Calculated properties

We ran GGA-PBEsol on Sn3Si (Fmm2) (remark: doubtful: it includes the strain energy of another functional's geometry) and found that its mixing energy relative to Si and Sn in the I4/mmm structure is 82.34 meV per atom.